* nickel (Fm-3m), under uniaxial tension along [111], all other stress components relaxed: PBEsol (remark: not checked against measurements; in PBEsol an instability sets in before the peak) engineering tensile strain at peak stress 25 %
* rhodium aluminide (Pm-3m), under uniaxial tension along [110], all other stress components relaxed: PBEsol (remark: not checked against measurements; in r2SCAN an instability sets in before the peak) engineering tensile strain at peak stress 25 %